Q: What does HSE06+D3(BJ) give for Sb replacing As (Sb$_\text{As}$) (site 3 of 3) in ScAs$_3$S$_6$ (space group P2$_1$/m, No. 11) (1 out of 12)?
A: The calculated largest spacing between adjacent energy levels near the Fermi level is 1.271 eV and the calculated electronic gap between occupied and empty levels is 1.271 eV.